First-principles data

We ran DFT-PBEsol on Ba2LaAg3O6 (space group P4/mmm) and found that its formation energy is -1.69 eV per atom. We ran DFT-PBE on Mg4N (space group Pm-3m) and found that its formation energy is -0.19 eV per atom.